Calculations on YPt9Ga2 in P4/mmm, #123 with AM05 yield an average DOS within approximately ±0.4 eV of the Fermi level of 0.575 states/eV per atom.